Computed values

When Bi2O2Se [I4/mmm] (+3% biaxial strain in the (100) plane) is calculated with HISS (remark: without LO-TO splitting), the top optical phonon is 438 cm-1.